* tetragonal K5CuO2Se (space group P4/mmm, #123): r2SCAN+rVV10 mean net atomic charge of K from Bader analysis 0.78 e, mean net atomic charge of Cu from Bader analysis 0.28 e, mean net atomic charge of O from Bader analysis -1.34 e, mean net atomic charge of Se from Bader analysis -1.53 e
* orthorhombic La3AuN (space group Cmcm, #63): r2SCAN+rVV10 mean net atomic charge of La from Bader analysis 1.21 e, mean net atomic charge of Au from Bader analysis -1.82 e, mean net atomic charge of N from Bader analysis -1.82 e
* Sr2GaAl (space group P21/m): DFT (r2SCAN) mean net atomic charge of Sr from Bader analysis 1.29 e, mean net atomic charge of Ga from Bader analysis -1.96 e, mean net atomic charge of Al from Bader analysis -0.62 e
* orthorhombic CrMnFe14 (space group Cmmm, #65): DFT (r2SCAN) mean net atomic charge of Cr from Bader analysis 0.46 e, mean net atomic charge of Mn from Bader analysis 0.22 e, mean net atomic charge of Fe from Bader analysis -0.05 e